alpha-Ti (P63/mmc)
functional: PBE+D3
bulk modulus B: 121 GPa
experiment: bulk modulus = 110 GPa (commercial purity)

Cs2AgBiCl6 double perovskite (Fm-3m, No. 225)
functional: HSE06+D3
bulk modulus B: 29 GPa